Simulation summary

The reaction Hf(NMe2)4 → Hf(NMe2)3* + NMe2* (Hf(NMe2)4 = tetrakis(dimethylamido)hafnium) at a full inhibitor layer of trichloro(propyl)silane (bound by Si(nPr)Cl3 → SiC3H7* + 3 Cl*; 1.3 per nm²) on bare (110) face of tungsten (simulation cell cross-section 1.48 nm²) was studied in optB88-vdW//r2SCAN+rVV10 (remark: not checked against measurements; from a constrained structure, not a true saddle; the inhibitors move aside, over an unknown barrier), where its transition-state energy (relative to the separated reactants) equals -1.31 eV, its activation barrier (from the adsorbed state) equals 0.13 eV and its shift of the transition-state energy by the inhibitor (inhibited less uninhibited surface, each at its best site) equals 1.65 eV.

the gas-phase reaction AlI2 → AlI + I was studied in a collision-limit estimate on ωB97M(2)//PBE0-D3(BJ) (remark: not checked against measurements), where its log10 of an upper bound on the high-pressure rate constant in s⁻¹ (200 °C) equals -1.7, its log10 of an upper bound on the high-pressure rate constant in s⁻¹ (300 °C) equals 1.2 and its log10 of an upper bound on the high-pressure rate constant in s⁻¹ (400 °C) equals 3.3.

Y,Ta-codoped polar orthorhombic ZrO₂ (Pca2₁) with 3.12% Y and 3.12% Ta on the cation sites (fully relaxed, single Zr₃₀YTaO₆₄ SQS) was studied in r2SCAN+rVV10, where its volume per cation site equals 33.96 Å³ and its mean polar displacement of the anions from their fluorite sites equals 0.286 Å.

the reaction AlH2(N(CH3)2)* → AlH2* + N(CH3)2* on Mo(110) was studied in harmonic transition-state theory on r2SCAN+rVV10//rev-vdW-DF2 (remark: the same calculation in rev-vdW-DF2 missed its lab check on barriers), where its log10 of the forward rate constant in s⁻¹ (200 °C) equals 7.8, its log10 of the forward rate constant in s⁻¹ (300 °C) equals 8.8, its log10 of the forward rate constant in s⁻¹ (400 °C) equals 9.4, its log10 of the backward rate constant in s⁻¹ (300 °C, per site at unit coverages) equals 7.7 and its log10 of the reaction probability per collision from the gas (300 °C) equals 0.0.

Within rev-vdW-DF2, the reaction IrCp(CO)2* + O* → Ir(CO)2* + cyclo[CH(O)CHCHCHCH]* on Ir(111) (remark: the saddle is only one stage's, and another may be higher; DFT didn't follow the whole path) is found to have a Ir-C distance in the transition state (breaking bond) of 2.52 Å, a C-O distance in the transition state (forming bond) of 1.44 Å, a magnitude of the transition state's imaginary frequency (rigid slab) of 166 cm-1, a net Bader charge on the adsorbate in the transition state of -0.38 e and a zero-point correction to the forward barrier of 0.02 eV.

the gas-phase electron-impact dissociative ionization ZrF(OH) + e⁻ → OH⁺ + ZrF + 2e⁻ was studied in r2SCAN-D4//ωB97X-D3(BJ) (remark: not checked against measurements; a ground state's spin is unsure), where its thermochemical threshold energy at 0 K equals 18.55 eV.

Within DD-PBE0 on HSE06 geometries, the O-H pair (O_N–Hᵢ) in aluminum nitride (AlN) (charge state +1, total spin 1/2, point group approx. Cs) (remark: this charge is never the stable one) is found to have a net spin on all the Al atoms of 0.07 electrons, a net spin on all the H atoms of 0.53 electrons, a net spin on all the N atoms of 0.38 electrons and a net spin on all the O atoms of 0.03 electrons.

Within ωB97M-V//ωB97X-D3(BJ), gaseous YS (name: yttrium monosulfide) is found to have a Y 5s share of the orbital emptied by vertical ionization of 82 %, a Y 4d share of the orbital emptied by vertical ionization of 6 %, a share of the orbital emptied by vertical ionization that lies outside the free atoms' occupied shells of 9 % and a root-mean-square radius of the orbital emptied by vertical ionization of 2.1 Å.